* Cu3Co3Fe2 [P4mm]: r2SCAN meta-GGA average volume per atom 11 Å^3/atom
* Zr4Hf3N7 [C2/m]: PET-MAD-S 1.6 (machine-learned potential) VRH shear modulus G 132.4 GPa, VRH Young's modulus 329.5 GPa, Voigt-Reuss-Hill Poisson ratio ν_VRH 0.245, polycrystalline P-wave velocity 6.283 km s⁻¹, aggregate shear-wave velocity V_S 3.653 km s⁻¹, Debye temperature from elastic constants 528.0 K
* PdCoFe [I4mm]: DFT (PBEsol) Fermi velocity averaged over the Fermi surface 3.130 10⁵ m/s, spin polarization near the Fermi level -62.87 %, largest local spin magnetic moment μ_spin 2.753 μB, directionally averaged bare plasma frequency 5.642 eV, ab-plane unscreened plasma frequency 6.005 eV, intraband plasma energy for polarisation parallel to the c axis 4.835 eV
* InGa3O6 [Cm], at 6 GPa: DFT (PBEsol) effective mass of electrons 0.21 mₑ
* LiBSe2 [Cm]: DFT (PBE) (remark: doubtful: it relaxed to a cell whose proportions differ from the given one's by over 8%) average volume per atom 23 Å^3/atom
* ZnMnO3 [R32], (0001) biaxial strain, ε = +1.5%: DFT (PBEsol) out-of-plane strain normal to (0001) -1.433 %
* GaSiTaO6 [P42nm], at p = 7.5 GPa: HSE06@PBE calculated energy band gap 4.4 eV
* GaYN2 [P-3m1]: PW91 calculated energy band gap 0.4 eV